Computed values

## PbCo2F6 (P-31m), V_F^×, 27 atoms per supercell
BLYP results
net spin moment of the cell: 17 μB
largest spin moment on one atom: 2.678 μB

## ZnSnGe2O7 (C2), Al_Sn, sublattice concentration 1/4
BEEF-vdW results
net spin moment of the cell: 0.998 μB
largest spin moment on one atom: 0.104 μB

## KCaCl3 (Cmcm), Bi substituting for Ca, 1 in 6
r2SCAN+D3(BJ) results
net spin moment of the cell: 1 μB
largest spin moment on one atom: 0.409 μB

## CaMg2MnSe4 (Fmmm), P_Se (next to 1 Ca, 4 Mg and 1 Mn), sublattice concentration 1/16
SCAN+rVV10 results
net spin moment of the cell: 1 μB
largest spin moment on one atom: 4.398 μB

## WSnS4 (P-3m1), S_W^×, 48 atoms per supercell
DFT-PBEsol results
net spin moment of the cell: 0.000 μB
largest spin moment on one atom: 0.000 μB

## hexagonal GdInO3, Ga_In, sublattice concentration 1/6
PBEsol+SOC results
remark: doubtful
net spin moment of the cell: 41.73 μB
largest spin moment on one atom: 6.737 μB
largest orbital moment on one atom, in size: 0.018 μB

## Ba3InSe4Br (Fmmm), Sb_Se, sublattice concentration 1/16
DFT-PBEsol results
net spin moment of the cell: 1 μB
largest spin moment on one atom: 0.250 μB

## tetragonal PbO, Ag_Pb, dopant: Ag, 12.5%
PBEsol+SOC results
net spin moment of the cell: 0.993 μB
largest spin moment on one atom: 0.368 μB
largest orbital moment on one atom, in size: 0.107 μB